Simulation summary

Crystal, Symmetry, Functional, Result
nickel(III) oxide, "R-3, no. 148", r2SCANh, volume per atom 8.9 Å³/atom
ThPa2Te9, "Pbcn, no. 60", optB86b-vdW, magnetic moment per atom 0.00 μB/atom